First-principles data

HfP2S6 (space group Fdd2)
functional: TPSS
remark: doubtful
average electron effective mass: 1.82 m0

ordered Ba$_{0.5}$Sr$_{0.5}$TiO$_{3}$ (space group Amm2), -0.5% biaxial strain in the (010) plane
functional: DFT-PBEsol
average electron effective mass: 0.62 m0

ZrWO$_{5}$ (space group Pm), +1% biaxial strain in the (001) plane
functional: DFT-PBEsol
remark: doubtful
average electron effective mass: 0.64 m0

Cd$_{6}$S$_{4}$TeSe (space group R3)
functional: PBE+D3
average electron effective mass: 0.11 m0

sulvanite-type Cu3TaS4 (space group P-43m)
functional: WC
average electron effective mass: 1.24 m0

Pb$_{2}$MgMoO$_{6}$ (space group Fm-3m)
functional: revPBE+U
average electron effective mass: 1.04 m0

InGa$_{5}$P$_{3}$As$_{3}$ (space group Cm), -1.5% biaxial strain in the (001) plane
functional: DFT-r2SCAN
average electron effective mass: 0.13 m0

GeBi$_{2}$Te$_{4}$, nanosheet, -0.8% uniaxial strain in its plane, at right angles to a shortest lattice vector
functional: PW91
average electron effective mass: 0.11 m0